formula	symmetry	system	method	remark	result
α-Al2O3	R-3c	Ta on Al's site, charge -3, spin 1/2, about C1 symmetry, nucleus: Al with 5 O at 1.82 to 2.10 Å, 2.52 Å from the atom with the most spin	HSE06	this charge is never the stable one	quadrupole coupling constant CQ(²⁷Al) -9.02 MHz; quadrupole asymmetry parameter 0.50; net unpaired spin inside the atomic Voronoi polyhedron 0.037 electrons; s-orbital spin population in the atom's PAW sphere 0.008 electrons; site-projected net spin of p character (PAW sphere) 0.009 electrons; d contribution to the site's PAW-sphere spin magnetisation 0.004 electrons
aluminium nitride	-	Ge-Ti pair (GeAl–TiAl), charge -1, spin 1/2, about Cs symmetry, nucleus: Al with 4 N at 1.83 to 1.91 Å, 3.29 Å from the atom with the most spin, mean of 2 alike	PBEsol on HSE06 geometries	-	quadrupole coupling constant CQ(²⁷Al) -5.32 MHz; net unpaired spin inside the atomic Voronoi polyhedron 0.004 electrons
monoclinic ZrO2	P21/c	Al on Zr's site next to C on O's site, charge +2, spin 1/2, on the O site with 3 Zr at a mean 2.09 Å, about C1 symmetry, nucleus: Al with 4 O at 1.81 to 1.94 Å and 1 C at 1.94 Å, part of the defect, 1.94 Å from the atom with the most spin	HSE06	-	quadrupole coupling constant CQ(²⁷Al) -8.24 MHz; quadrupole asymmetry parameter 0.42; net unpaired spin inside the atomic Voronoi polyhedron 0.034 electrons; s-orbital spin population in the atom's PAW sphere 0.011 electrons; site-projected net spin of p character (PAW sphere) 0.015 electrons; d contribution to the site's PAW-sphere spin magnetisation 0.007 electrons
hafnium zirconate	Pc, #7	Al-N pair (AlZr–NO), polar orthorhombic phase, Hf and Zr in alternate (001) planes, charge -1, spin 1/2, on the O site with 1 Hf and 2 Zr at a mean 2.11 Å, about C1 symmetry, nucleus: Al with 5 O at 1.92 to 2.06 Å and 1 N at 1.97 Å, part of the defect, 1.97 Å from the atom with the most spin	DD-PBE0 on HSE06 geometries	-	quadrupole coupling constant CQ(²⁷Al) -6.35 MHz; net unpaired spin inside the atomic Voronoi polyhedron -0.003 electrons
cubic yttrium sesquioxide	Ia-3, #206	Al-Al pair (AlY–AlY), charge +1, spin 1/2, on the Y site with 6 O at a mean 2.28 Å and the Y site with 6 O at a mean 2.28 Å, about C1 symmetry, nucleus: Al with 4 O at 1.82 to 1.88 Å, part of the defect, 3.02 Å from the atom with the most spin	DD-PBE0 on HSE06 geometries	a lower, rearranged state exists	quadrupole coupling constant CQ(²⁷Al) -5.23 MHz; net unpaired spin inside the atomic Voronoi polyhedron -0.004 electrons